Task: estimate the rev-vdW-DF2 result for the surface reaction Al(N(CH3)2)3Cl(ads) → Al(N(CH3)2)3(ads) + Cl(ads) on aluminum-terminated γ-TiAl(110).
Answer: Al–Cl distance in the transition state, breaking bond 2.95 Å, ν_imag of the transition state (magnitude, slab frozen) 78 cm⁻¹, net QTAIM charge on the adsorbate in the transition state -1.28 e and zero-point energy correction to the forward activation energy -0.06 eV